Simulation summary

crystal	space group	system	method	remark	result	experiment
Mo3Se3STe2	Cm, #8	-	rVV10	-	bulk modulus K 47 GPa	-
MgGe2O5	C2/c	Sb substituting for Ge (4-fold site), 1 in 8	DFT-HSE06	-	calculated maximum gap around the Fermi energy 2.142 eV; calculated E_LUMO − E_HOMO 0.911 eV; net spin magnetic moment per cell 1 Bohr magnetons; maximum atom-resolved spin moment 0.195 Bohr magnetons	-
Sn2SiGeS4Se4	P-1, #2	-	HSE12	-	calculated band gap 1.07 eV	-
BaAu3Bi3	P63/m, #176	neutral Au-site vacancy, 28-atom cell	DFT-HSE06	-	electronic DOS in a window of about ±0.4 eV centered on the Fermi energy 0.328 states/eV per atom	-
MgLa2Zn	Fm-3m, #225	-	DFT-r2SCAN	-	mean atomic volume 28.7 Å³ per atom	-
Zr4NiSi4	C2/m, #12	-	DFT (LDA)	doubtful: the average over energy may be far from the value at the Fermi level itself, and can even change the other way	electronic DOS in a window of about ±0.4 eV centered on the Fermi energy 0.478 states/eV per atom	-
V2MoMn	Pmma, #51	-	DFT-r2SCAN	-	cell parameter a 4.193 Å; unit cell dimension b 2.959 Å; cell parameter along the c axis 8.393 Å; mass density 8.061 g/cm^3; average nearest-neighbour interatomic distance 2.495 Å; mean bond length at the Mn site for 14-fold coordination 2.703 Å	-
MgZr4Cu	P4/mmm, #123	-	DFT-r2SCAN	-	electronic DOS in a window of about ±0.2 eV centered on the Fermi energy 0.717 states/eV per atom	-
La4RuZn2	C2/m, #12	-	DFT-r2SCAN	-	electronic DOS in a window of about ±0.4 eV centered on the Fermi energy 0.839 states/eV per atom	-
CuAlSeTe	I212121	S substituting for Se, 1 in 8	DD-r2SCANH	-	calculated maximum gap around the Fermi energy 1.981 eV; calculated E_LUMO − E_HOMO 1.981 eV	-
Sc2NiGa	P4/mmm, #123	neutral Ni-site vacancy, 32-atom cell, from the pure elements	r2SCAN+rVV10	-	formation energy E_f 1.30 eV	-
cassiterite (tin(IV) oxide)	-	-	DFT-PBEsol	doubtful	static dielectric constant ε_0 12.3	static permittivity = 14 (cassiterite, natural mineral, dielectric-liquid separation method)